DFT results

* Bi3GaO6 [Cmc21]: r²SCAN separation between the STH level and the top of the valence band 1.43 eV, self-trapping energy EST of a hole 0.50 eV
* Sr5O2(AsO4)2 [P21, no. 4]: HSEsol total magnetic moment per atom 0.00 μ_B/atom